First-principles data

1. monoclinic RuBr3 [C2/m]: r2SCAN net spin moment 0.25 Bohr magnetons per atom
2. monoclinic CaFeOS [P2_1]: HISS net spin moment 0.00 Bohr magnetons per atom
3. PtCo3 [Pm-3m]: HSE06 net spin moment 1.63 Bohr magnetons per atom
4. trigonal CMn2 [P-3m1], using the CV2 cell parameters: r2SCAN net spin moment 1.77 Bohr magnetons per atom